Calculated properties

When monoclinic GeBiF$_{5}$ in C2/c, no. 15 is calculated with LDA (remark: doubtful: it includes the strain energy of another functional's geometry), the energy of formation is -2.37 eV per atom.
When orthorhombic CoCu$_{5}$ in Cmmm, no. 65 is calculated with HSE, the energy of formation is 0.00 eV per atom.
We ran r²SCAN on orthorhombic ScRhAgAu in Pmmm, no. 47 and found that its energy of formation is -0.60 eV per atom.
We ran GGA-PBEsol on Sc3IrRh2Ga3 in P-62m and found that its energy of formation is -0.85 eV per atom.
We ran GGA-PBEsol on Ta4Al3GaB4 in Cm (remark: doubtful: it relaxed to a cell whose proportions differ from the given one's by over 8%) and found that its energy of formation is -0.52 eV per atom.
When orthorhombic SrPd$_{2}$Pt$_{2}$Ag in Imm2, no. 44 is calculated with HSE, the energy of formation is -0.48 eV per atom.
When orthorhombic LiHfNO in Pmmn, no. 59 is calculated with r²SCAN, the energy of formation is -2.48 eV per atom.
We ran rev-vdW-DF2 on monoclinic Ba$_{6}$S$_{5}$Te in C2/m, no. 12 and found that its energy of formation is -2.21 eV per atom.
We ran MACE-MPA-0 (machine-learned potential) on Cs2RbTlPd2S4 in Cm and found that its energy of formation is -0.75 eV per atom.
When orthorhombic AgInSTe in I2$_{1}$2$_{1}$2$_{1}$, no. 24 is calculated with SevenNet-0 (machine-learned potential), the energy of formation is -0.35 eV per atom.
When tetragonal Au$_{4}$Al$_{3}$ in I4/mmm, no. 139 is calculated with optB88-vdW, the energy of formation is -0.37 eV per atom.
When MnAuF6 in R-3 is calculated with LDA (remark: doubtful: it includes the strain energy of another functional's geometry), the energy of formation is -1.84 eV per atom.
We ran GGA-PBEsol on monoclinic Cd$_{3}$PFI$_{2}$ in Pm, no. 6 and found that its energy of formation is -0.73 eV per atom.
We ran HSE on NiSc2O in R3m and found that its energy of formation is -1.53 eV per atom.
When tetragonal LiSr$_{2}$AsO in P4/mmm, no. 123 is calculated with GGA-PBEsol, the energy of formation is -1.70 eV per atom.
When orthorhombic TaVNbRu in Imma, no. 74 is calculated with AM05 (remark: doubtful: it includes the strain energy of another functional's geometry), the energy of formation is -0.18 eV per atom.
When tetragonal La$_{5}$ScRh$_{2}$Zn$_{4}$ in I4mm, no. 107 is calculated with SG4, the energy of formation is -0.37 eV per atom.
When orthorhombic ordered Sn$_{0.2}$Si$_{0.8}$C in Imm2, no. 44 is calculated with HSE, the energy of formation is -0.03 eV per atom.
When orthorhombic V$_{5}$Fe$_{3}$ in Cmmm, no. 65 is calculated with PET-OMat-S (machine-learned potential), the energy of formation is -0.16 eV per atom.
We ran r²SCAN on RbK2P in Fm-3m and found that its energy of formation is -0.31 eV per atom.
When orthorhombic Sr$_{2}$Na$_{2}$AsPO$_{8}$ in Amm2, no. 38 is calculated with GGA-PBEsol, the energy of formation is -2.38 eV per atom.
We ran LDA on YAuNiGe2 in I-4m2 (remark: doubtful: it includes the strain energy of another functional's geometry) and found that its energy of formation is -0.59 eV per atom.
We ran mBEEF on tetragonal Sn$_{3}$Ge$_{2}$C in I$\bar{4}$m2, no. 119 and found that its energy of formation is 0.49 eV per atom.
When orthorhombic HgZn$_{3}$SeTe$_{3}$ in Pmm2, no. 25 is calculated with LAK (remark: doubtful: it includes the strain energy of another functional's geometry), the energy of formation is -0.49 eV per atom.
When Ca2SiO4 (beta, P21/c) is measured, the formation enthalpy is -3.4165 eV/atom. We ran r²SCAN on monoclinic Ca$_{2}$SiO$_{4}$ in P2$_{1}$/m, no. 11 and found that its energy of formation is -3.29 eV per atom.
When orthorhombic RbBa$_{2}$TaO$_{5}$ in Immm, no. 71 is calculated with BLYP (remark: doubtful: it includes the strain energy of another functional's geometry), the energy of formation is -2.81 eV per atom.
We ran r2SCAN+D3(BJ) on tetragonal Li$_{3}$SbSe$_{4}$ in I$\bar{4}$2m, no. 121 and found that its energy of formation is -0.89 eV per atom.
We ran rVV10 on cubic Ti$_{6}$PdSn in Pm$\bar{3}$, no. 200 and found that its energy of formation is -0.27 eV per atom.
We ran HSE on hexagonal LaNiSb in P6$_{3}$/mmc, no. 194 and found that its energy of formation is -1.06 eV per atom.
We ran HSE on SrAg2GaGe in I4mm and found that its energy of formation is -0.32 eV per atom.
When TaVPt2Al2 in P-4m2 is calculated with SCAN, the energy of formation is -0.91 eV per atom.
When orthorhombic La$_{2}$NiPdMn$_{2}$Ge$_{4}$ in C222, no. 21 is calculated with GGA-PBEsol, the energy of formation is -0.63 eV per atom.